Calculated properties

At the r²SCAN+rVV10 level, Zn3CdSe4 (001) [I-42m, tetragonal] shows a surface energy of 0.66 J/m². At the DFT (r2SCAN) level, W2BaNa2O8 [R-3, rhombohedral] shows a shear modulus of 17 GPa and a Young's modulus of 44 GPa. At the a thermal average over PBEsol's bands (fitted to HSE06's, with spin-orbit coupling) level, cubic Hf3N4 [I-43d, cubic] shows an electrons' conductivity mass of 0.42 mₑ. According to DFT (r2SCAN), the (210) surface of Ba2TiNbO6 [Fm-3m] has a surface energy of 1.34 J/m². According to r²SCAN+rVV10, Al9O14NF2 [P-1, triclinic] has a magnetic moment of 0.00 μB per atom. According to DFT (r2SCAN), the (111) surface of PdAgAu [Cmmm] has a surface energy of 1.29 J/m². At the r²SCAN+D4 level, Sb4As2Te3 [P-3m1] shows a density of 6.36 g/cm³, an energy above competing phases of 36 meV/atom and a states at Fermi level of 0.06 per eV per atom. At the r²SCAN+rVV10 level, Cd3Mg5Cu2I18 (10-11) [P321, trigonal] (remark: perhaps lowered by a distortion) shows a surface energy of 0.17 J/m². According to r²SCAN+rVV10, AlYS3 [Ama2, orthorhombic] has a magnetic moment of 0.00 μB per atom. At the DFT (r2SCAN) level, the (110) surface of Li3AgNb4O12 [Im-3] shows a surface energy of 1.04 J/m². At the r²SCAN+rVV10 level, Ga2OSe2 [Cmc2_1, orthorhombic] shows a bulk modulus of 27 GPa. At the Boltzmann equation in r²SCAN+rVV10 level, NiPS3 [C2/m, monoclinic] (temperature: 300) shows a mean width of the phonons, as a share of their frequency, at 300 K by the Boltzmann equation in r2SCAN of 1.02 % and a share of the lattice thermal conductivity that is tunnelling between modes at 300 K by the Boltzmann equation in r2SCAN of 1.80 %. At the DFT (r2SCAN) level, pyrite-type CdS2 [Pa-3, cubic] shows a volume of 21.3 Å³ per atom. According to DFT (r2SCAN), In3GaS4 [Pm] has a magnetic moment of 0.00 μB per atom. At the DFT (r2SCAN) level, PdMgSr4 [F-43m, cubic] shows a theoretical band gap of 0.00 eV. According to r²SCAN, Reuss's bound at 300 K, V2ZrCrO6 [R3, rhombohedral] has a Reuss bulk modulus at 300 K by r2SCAN of 198.4 GPa. According to DFT (r2SCAN), GaSiPN4 (010) [Cc, monoclinic] has a surface energy of 2.76 J/m². According to DFT (r2SCAN), WLuB4 [Pbam, orthorhombic] (temperature: 300) has a lattice thermal conductivity in its best direction at 300 K by the Boltzmann equation in r2SCAN of 40.51 W/(m K), a mean lattice thermal conductivity with one isotope of each element at 300 K by the Boltzmann equation in r2SCAN of 34.74 W/(m K), a share of the heat-carrying phonons' scattering that is by four-phonon collisions at 300 K by the Boltzmann equation in r2SCAN of 3.4 %, a free path beyond which half of the heat is carried at 300 K by the Boltzmann equation in r2SCAN of 233.0 nm, a lattice thermal conductivity along a at 300 K by the Boltzmann equation in r2SCAN of 31.74 W/(m K) and a lattice thermal conductivity along b at 300 K by the Boltzmann equation in r2SCAN of 27.31 W/(m K). According to DFT (r2SCAN), KNaCu6S4 [R-3m] has a theoretical band gap of 1.23 eV. According to r²SCAN+rVV10, ScLi3At6 [C2/m, monoclinic] has a density of 6.40 g/cm³ and an energy above competing phases of 27 meV/atom. According to Boltzmann equation in PET-MAD, on a structure that the potential relaxed and DFT didn't, SnPbO3 [R-3, rhombohedral] (temperature: 300) has a mean lattice thermal conductivity at 300 K by the Boltzmann equation in a learned potential of 11.30 W/(m K), a mean lattice thermal conductivity with one isotope of each element at 300 K by the Boltzmann equation in a learned potential of 11.38 W/(m K), a mean width of the phonons, as a share of their frequency, at 300 K by the Boltzmann equation in a learned potential of 1.31 %, a share of the lattice thermal conductivity that is tunnelling between modes at 300 K by the Boltzmann equation in a learned potential of 1.92 %, a share of the heat-carrying phonons' scattering that is by four-phonon collisions at 300 K by the Boltzmann equation in a learned potential of 4.9 % and a free path beyond which half of the heat is carried at 300 K by the Boltzmann equation in a learned potential of 108.8 nm. According to DFT (r2SCAN), Ag10Pd5Rh2Hf3 (001) [P4/mmm, tetragonal] has a surface energy of 0.93 J/m². According to DFT (r2SCAN), NbP2 (061) [Cmc2_1, orthorhombic] has a surface energy of 1.41 J/m². At the r²SCAN+rVV10 level, Ag2Tl2TeS (010) [P2_1/m, monoclinic] shows a surface energy of 0.44 J/m². At the AMSET without the carriers' screening of phonons (r²SCAN's bands fitted to HSE06's, with spin-orbit coupling) level, Ga2Cu2Se3S [C2, monoclinic] shows a mobility of electrons at 600 K by AMSET of 287 cm²/(V s), a Seebeck coefficient with 10¹⁹ electrons per cm³ at 600 K by AMSET of -158 μV/K, a mobility of electrons at 600 K by AMSET along the second-best axis of 287 cm²/(V s), a rate at which polar phonons scatter electrons in the pure crystal at 600 K of 36.1 per ps, a share of polar phonons in the pure crystal's scattering of electrons at 600 K of 94 % and a conductivity with 10¹⁹ electrons per cm³ at 600 K by AMSET of 299 S/cm. At the DFT (r2SCAN) level, NbZr7N8 [Fm-3m, cubic] shows a density of 7.37 g/cm³, an energy above competing phases of 41 meV/atom, a cohesive energy of 7.11 eV/atom and a states at Fermi level of 0.34 per eV per atom. According to r²SCAN+U, Na2Ta4O11 [R-3c] has a magnetic moment of 0.00 μB per atom. At the r²SCAN with the coupling to phonons level, Nb2Zr2C3O [R-3m, rhombohedral] shows a Sommerfeld coefficient γ in r2SCAN of 9.47 mJ/(mol K²). According to DFT (r2SCAN), BaN4 [P42/mnm] (remark: the magnetic order is undecided) has a magnetic moment of 0.00 μB per atom. At the r²SCAN+U level, In2MnNiO6 [P2_1/c, monoclinic] shows a density-of-states mass of the electrons of 1.55 mₑ, a density-of-states mass of the holes of 1.46 mₑ, an electrons' least distance to the next band, among the states near their edge of 0.18 eV, an electron mass in the lightest direction of 1.04 mₑ, an electron mass in the heaviest direction of 3.14 mₑ and a distance from the electrons' edge to the other spin's of 0.48 eV. According to DFT (r2SCAN), Ba2CsSiO4F [I4/mcm, tetragonal] has a static dielectric constant of 13.0. According to HSEsol, Ga4GeSe4 [Pa-3, cubic] has a formation energy of -0.57 eV per atom.